{"formula": "BaSrNH", "sg": "No. 8", "xc": "DFT (PBEsol)", "bulk elastic modulus [GPa]": 38}
{"formula": "In3Ga2AlAs6", "sg": "No. 5", "xc": "PET-OMat-S (machine-learned potential)", "bulk elastic modulus [GPa]": 53}
{"formula": "W2IrRh3Al2", "sg": "No. 107", "xc": "PET-MAD-S 1.6 (machine-learned potential)", "bulk elastic modulus [GPa]": 218}
{"formula": "Au4Sn", "sg": "No. 87", "xc": "DFT (PBEsol)", "bulk elastic modulus [GPa]": 138}
{"formula": "TiNbWAl", "sg": "No. 99", "xc": "DFT (PBEsol)", "bulk elastic modulus [GPa]": 171}
{"formula": "Sc5SiS4", "sg": "No. 87", "xc": "MACE-MPA-0 (machine-learned potential)", "bulk elastic modulus [GPa]": 90}
{"formula": "NaLiWO4", "sg": "No. 146", "xc": "DFT (PBEsol)", "remark": "doubtful: the cell isn't fully relaxed", "bulk elastic modulus [GPa]": 34}
{"formula": "RuCu2Al6", "sg": "No. 164", "xc": "DFT (PBEsol)", "bulk elastic modulus [GPa]": 108}
{"formula": "Ti2WCu", "sg": "No. 123", "xc": "PET-OMAD-S (machine-learned potential)", "bulk elastic modulus [GPa]": 149}
{"formula": "MgZnHg2STe3", "sg": "No. 6", "xc": "DFT (PBEsol)", "bulk elastic modulus [GPa]": 44}
{"formula": "Hf2Ni4ZnAl", "sg": "P-3m1", "xc": "PET-OMat-S (machine-learned potential)", "bulk elastic modulus [GPa]": 154}
{"formula": "MnAu2Ga", "sg": "No. 225", "xc": "PET-OMat-S (machine-learned potential)", "bulk elastic modulus [GPa]": 106}
{"formula": "BaSr2Fe2Si4O14", "sg": "C2", "xc": "MACE-MPA-0 (machine-learned potential)", "bulk elastic modulus [GPa]": 101}
{"formula": "Mg4Cu2Zn", "sg": "No. 166", "xc": "DFT (PBEsol)", "bulk elastic modulus [GPa]": 57}
{"formula": "K2MgSnTe4", "sg": "I-42m", "xc": "SevenNet-l3i5 (machine-learned potential)", "bulk elastic modulus [GPa]": 17}
{"formula": "AgCu2PSe4", "sg": "I-42m", "xc": "SevenNet-l3i5 (machine-learned potential)", "bulk elastic modulus [GPa]": 57}
{"formula": "Ba2Pt2Ga2SnPbGe2", "sg": "No. 5", "xc": "PET-OMAD-S (machine-learned potential)", "bulk elastic modulus [GPa]": 69}
{"formula": "YAlCO", "sg": "No. 186", "xc": "DFT (PBEsol)", "bulk elastic modulus [GPa]": 162}
{"formula": "RuIr2Cu2Al4", "sg": "No. 119", "xc": "DFT (PBEsol)", "bulk elastic modulus [GPa]": 151}
{"formula": "Zr2In", "sg": "No. 194", "xc": "PET-OMAD-S (machine-learned potential)", "bulk elastic modulus [GPa]": 101}
{"formula": "Ti2MoCu", "sg": "No. 123", "xc": "PET-MAD-S 1.6 (machine-learned potential)", "bulk elastic modulus [GPa]": 138}
{"formula": "Pt4Pd4Zn", "sg": "No. 139", "xc": "DFT (PBEsol)", "bulk elastic modulus [GPa]": 232}
{"formula": "HfPtCuIn", "sg": "No. 216", "xc": "PET-OMat-S (machine-learned potential)", "bulk elastic modulus [GPa]": 146}
{"formula": "Na6TeSeH2", "sg": "No. 225", "xc": "PBEsol+D3(BJ)", "bulk elastic modulus [GPa]": 32}
{"formula": "CsRbTlSb", "sg": "No. 44", "xc": "r2SCAN meta-GGA", "bulk elastic modulus [GPa]": 14}
{"formula": "Zr4ZnGaC2", "sg": "P-6m2", "xc": "DFT (PBEsol)", "bulk elastic modulus [GPa]": 125}
{"formula": "V4MnAl", "sg": "No. 123", "xc": "PET-OMat-S (machine-learned potential)", "bulk elastic modulus [GPa]": 172}
{"formula": "PtAgO2", "sg": "No. 10", "xc": "DFT (PBEsol)", "bulk elastic modulus [GPa]": 143}
{"formula": "BaCaPt3Cu", "sg": "R3m", "xc": "SevenNet-0 (machine-learned potential)", "bulk elastic modulus [GPa]": 113}
{"formula": "Li3Lu3SeS5", "sg": "Cm", "xc": "r2SCAN meta-GGA", "bulk elastic modulus [GPa]": 53}
{"formula": "Cd2Zn2S3Se", "sg": "R3m", "xc": "DFT (PBEsol)", "bulk elastic modulus [GPa]": 65}
{"formula": "Ag2Cu7", "sg": "C2/m", "xc": "EAM (force field)", "bulk elastic modulus [GPa]": 136}